{"compound": "SnHfO3", "space_group": "R-3", "method": "PBE0@PBE", "calculated band-gap energy [eV]": 3.8}